formula, symmetry, system, theory, remark, smallest bond length r(C–C) in the defect center [angstrom], total spin magnetic moment [μ_B]
carbon, Fd-3m, "complex of a carbon self-interstitial and a substitutional germanium impurity, charge state -1, Cs symmetry", DFT-r2SCAN, "the defect has a further local mode, which wasn't calculated", 1.323, 1